- C4H3BrN2 (P21/c): r2SCAN+rVV10 electron density of states mass 6.1 m_e, effective density of conduction states at 300 K 3.8e+20 per cm³, distance to the next conduction band 0.00 eV, hole mass 2.0 m_e, hole density of states mass 3.7 m_e, effective density of valence states at 300 K 1.8e+20 per cm³
- Sm3CeRb3Se8 (R-3m): r2SCAN+rVV10 electron density of states mass 28 m_e, effective density of conduction states at 300 K 3.8e+21 per cm³, distance to the next conduction band 0.16 eV, hole mass 1.1 m_e, hole density of states mass 2.2 m_e, effective density of valence states at 300 K 8.3e+19 per cm³
- Dy3NdK4Te8 (R-3m): r2SCAN+rVV10 electron density of states mass 1.1 m_e, effective density of conduction states at 300 K 3e+19 per cm³, distance to the next conduction band 0.00 eV, hole mass 0.51 m_e, hole density of states mass 1.0 m_e, effective density of valence states at 300 K 2.5e+19 per cm³
- KSbNO3F3 (Pbca): r2SCAN meta-GGA electron density of states mass 12 m_e, effective density of conduction states at 300 K 1.1e+21 per cm³, distance to the next conduction band 0.00 eV, hole mass 4.0 m_e, hole density of states mass 4.7 m_e, effective density of valence states at 300 K 2.6e+20 per cm³
- CaGa2As2O7 (R32): r2SCAN meta-GGA electron density of states mass 5.1 m_e, effective density of conduction states at 300 K 2.9e+20 per cm³, distance to the next conduction band 0.83 eV, hole mass 3.8 m_e, hole density of states mass 8.9 m_e, effective density of valence states at 300 K 6.7e+20 per cm³
- ordered In2Se0.5S2.5 (Pmmn): r2SCAN+rVV10 electron density of states mass 0.14 m_e, effective density of conduction states at 300 K 1.3e+18 per cm³, distance to the next conduction band 1.25 eV, hole mass 0.99 m_e, hole density of states mass 2.0 m_e, effective density of valence states at 300 K 7.3e+19 per cm³
- Na3PmCl6 (R3): r2SCAN+rVV10 electron density of states mass 10 m_e, effective density of conduction states at 300 K 7.9e+20 per cm³, distance to the next conduction band 0.02 eV, hole mass 8.8 m_e, hole density of states mass 10 m_e, effective density of valence states at 300 K 7.9e+20 per cm³
- Sr4Sb2O9 (P21/c): r2SCAN meta-GGA electron density of states mass 0.69 m_e, effective density of conduction states at 300 K 1.4e+19 per cm³, distance to the next conduction band 0.03 eV, hole mass 36 m_e, hole density of states mass 17 m_e, effective density of valence states at 300 K 1.8e+21 per cm³
- MoOAsF9 (P21/c): r2SCAN+rVV10 electron density of states mass 20 m_e, effective density of conduction states at 300 K 2.2e+21 per cm³, distance to the next conduction band 0.00 eV, hole density of states mass 34 m_e, effective density of valence states at 300 K 5.1e+21 per cm³, distance to the next valence band 0.00 eV
- CaTmAgTe3 (P21/m): r2SCAN+rVV10 electron density of states mass 0.46 m_e, effective density of conduction states at 300 K 7.8e+18 per cm³, distance to the next conduction band 0.28 eV, hole mass 0.42 m_e, hole density of states mass 0.69 m_e, effective density of valence states at 300 K 1.4e+19 per cm³
- γ-phosphorus(V) nitride: r2SCAN meta-GGA electron density of states mass 2.5 m_e, effective density of conduction states at 300 K 1e+20 per cm³, distance to the next conduction band 1.01 eV, hole mass 1.1 m_e, hole density of states mass 3.5 m_e, effective density of valence states at 300 K 1.7e+20 per cm³
- C16H13BrO (P-1): r2SCAN+rVV10 electron density of states mass 6.7 m_e, effective density of conduction states at 300 K 4.3e+20 per cm³, distance to the next conduction band 0.31 eV, hole mass 41 m_e, hole density of states mass 19 m_e, effective density of valence states at 300 K 2e+21 per cm³
- RuAgO3 (R-3c): r2SCAN meta-GGA electron density of states mass 13 m_e, effective density of conduction states at 300 K 1.2e+21 per cm³, distance to the next conduction band of its spin 0.00 eV, hole mass 1.4 m_e, hole density of states mass 4.1 m_e, effective density of valence states at 300 K 2.1e+20 per cm³
- BaPb(CO3)2 (C2/c): r2SCAN meta-GGA electron density of states mass 3.2 m_e, effective density of conduction states at 300 K 1.4e+20 per cm³, distance to the next conduction band 0.12 eV, hole mass 3.2 m_e, hole density of states mass 7.8 m_e, effective density of valence states at 300 K 5.5e+20 per cm³
- ScGeSbO6 (P42nm): r2SCAN meta-GGA electron density of states mass 0.38 m_e, effective density of conduction states at 300 K 5.8e+18 per cm³, distance to the next conduction band 1.04 eV, hole mass 1.8 m_e, hole density of states mass 1.7 m_e, effective density of valence states at 300 K 5.8e+19 per cm³
- Bi4Mg2ThBa2 (C2/m): r2SCAN+rVV10 electron density of states mass 0.38 m_e, effective density of conduction states at 300 K 6e+18 per cm³, distance to the next conduction band 0.74 eV, hole mass 0.33 m_e, hole density of states mass 0.92 m_e, effective density of valence states at 300 K 2.2e+19 per cm³